DFT results

GaN (10-10) bearing one NH2 on every topmost Ga atom and one H on every topmost N atom, recoil ejection of Ga(NH2) from the surface, single 12.65 eV recoil event, entire Ga(NH2) fragment knocked perpendicularly away from the surface, initially held by 3 Ga–N bonds with its Ga atom 2.47 Å lower than the highest atom, lateral cell area 0.99 nm², 0 K
functional: r2SCAN molecular dynamics
remark: may be off, as the trajectory didn't conserve energy well
net spin moment inside the atomic spheres of the Ga(NH2) at 10.3 fs: 0.00 μ_B
net spin moment inside the atomic spheres of the Ga(NH2) at 20.8 fs: 0.00 μ_B
net spin moment inside the atomic spheres of the Ga(NH2) at 32.8 fs: 0.00 μ_B
net spin moment inside the atomic spheres of the Ga(NH2) at 47.8 fs: 0.00 μ_B
net spin moment inside the atomic spheres of the Ga(NH2) at 68.8 fs: 0.06 μ_B
net spin moment inside the atomic spheres of the Ga(NH2) at 97.3 fs: 0.43 μ_B